Simulation summary

With rev-vdW-DF2, we obtain for acetylacetone (Hacac) adsorbed on the Rh(211) surface (Hacac: acetylacetone (enol)) a shortest bond from adsorbate C to surface Rh of 2.15 Å, a shortest bond from adsorbate O to surface Rh of 2.10 Å, a longest C-C bond length within the adsorbate of 1.50 Å and a longest C-O bond length within the adsorbate of 1.35 Å.